Compound  Space group  Case  Method  Remark  Result
Bi at the Σ11 (332)[1-10] symmetric tilt grain boundary in bcc Mo  -  substituting for Mo 0.7 Å from the boundary plane, one solute atom per 0.93 nm²  DFT-r2SCAN  this method missed its lab check  segregation energy from a substitutional site in bulk Mo (negative if bound) -0.72 eV
decomposition of chemisorbed or physisorbed RuF₄ to surface-bound RuF₃ and F on Al/Ru-terminated RuAl(110)  -  -  r2SCAN+rVV10//rev-vdW-DF2  this method puts whole depositions too far uphill; the energy of spin polarization is rev-vdW-DF2's; the slab's lower magnetic state isn't used  reaction energy (each species adsorbed separately) -0.59 eV
Ni1 Si1  No. 62  MnP-type structure, axes b < a < c, in uniaxial strain normal to (001), lateral lattice held  DFT-r2SCAN  not checked against measurements; the structure may change to another form before the highest stress; not well converged with the k-mesh, so an early peak may not be real; in r2SCAN an instability sets in before the peak  ideal strength in uniaxial strain (first peak of the true stress) 29.5 GPa; engineering tensile strain at the peak stress 33 %; ratio of the ideal strength to the longitudinal modulus 0.115
P_Cu substitution at the metastable configuration of the coincidence-site-lattice interface between Al-terminated θ-CuAl₂(001) and Ta-terminated WC-type TaN(0001)  -  one solute atom per 1.08 nm², matched at 3:15 surface cells, rotated by 15°, TaN strained by 0.1% and -3.7%  DFT-PBEsol  not checked against measurements; an idealized interface, with no sites tried inside the TaN; the clean interface may be only metastable  segregation energy from a substitutional site in bulk CuAl2 (negative if bound) (most stable site) -1.57 eV